DFT results

rev-vdW-DF2 gives a sheet of PtTeCl2 (space group P-1) (4 layers) a mean electron mass of 0.74 m_e. LDA predicts that a (001)-oriented surface of AuNiY (space group No. 14) (10.3 Å film) (remark: doubtful: it includes the strain energy of another functional's geometry) has a surface energy of 1.9 J/m2. BEEF-vdW gives a (100)-oriented surface of NiRuLaAs2 (space group No. 129) (8.5 Å film) (remark: doubtful: it includes the strain energy of another functional's geometry) a surface energy of 1.2 J/m2. PET-OMat-S (machine-learned potential) gives wolframite-type iron(II) molybdate a bulk modulus of 120 GPa. PBEsol gives K2Li3Br5 (space group C2/m) a volume of 26 Å³/atom. PBEsol gives Pd2W (space group No. 71) a bulk modulus of 271 GPa. PBEsol predicts that Sn substituting for Ga in V4NiGaC2 (space group P-6m2) (1 in 4) has a substitution energy of 0.7 eV. HSE06 gives a neutral rhodium antisite on the gold site (site 1 of 2) in Au4RhBa8 (space group No. 166) (26-atom cell) a density of states within about 0.4 eV of the Fermi level of 0.644 states/eV per atom.